DFT results

LAK on r²SCAN geometries gives a Zn atom (bonded to 5 O; 3.51 Å from the defect) at interstitial H (charge -1; as H on metal; nearest metals Ga at 1.6 Å, Zn at 1.8 Å, Zn at 2.9 Å, Ga at 3.1 Å and Zn at 3.5 Å) in amorphous InGaZnO4 (a-InGaZnO4) (remark: such values missed their lab check; a learned potential made the glass; usually not the lowest form at this charge; includes a lasting rearrangement of the glass) a ⁶⁷Zn C_Q of -9.5 MHz.